Computed values

We ran r2SCAN+rVV10 on Ga4SnTe7 (space group Pc) and found that its average Ga Bader charge is 0.68 e, its average Sn Bader charge is 0.70 e and its average Te Bader charge is -0.49 e.